formula; symmetry; theory; calculated in-gap extent of unoccupied surface states below the bulk CBM [eV]; calculated extent of occupied surface states into the band gap [eV]; calculated total extent of surface states into the band gap [eV]
Cu3Ga3Si5P8S4; C2; a search for surface states (r2SCAN); 0.35; 0.00; 0.35